Calculated properties

Formula	Case	Method	Remark	Result
surface reaction cyclo[C(CH2CH3)(SiI2)CHCHCHCH](ads) → EtCp(ads) + SiI2(ads) on CoSi2(111) with Si termination	-	RPBE//rev-vdW-DF2	not checked against measurements	reaction energy for separately adsorbed reactants and products -0.57 eV
Mg-substituted polar orthorhombic Hf0.5Zr0.5O2 with Mg on 3.12% of cation sites and 1.56% of the O sites vacant to compensate it	(001) thin film, in-plane biaxial strain -1%, one Zr16Hf15MgO63 quasirandom supercell, homogeneous ferroelectric switching along the polar/spacer layer-exchange path	DFT (LDA)	not checked against measurements	ferroelectric switching energy barrier 53.7 meV per formula unit; relative energy of the reversed state (initial state = 0, dopants not redistributed) 23.3 meV per formula unit; ferroelectric polarization P_s along c, half of the total reversal 2P_s 55.1 μC cm⁻²